Computed values

According to DFT-r2SCAN, CaPd2Si2 (space group I4/mmm) has a difference in %R between polarizations (λ = 532 nm) of 27 points.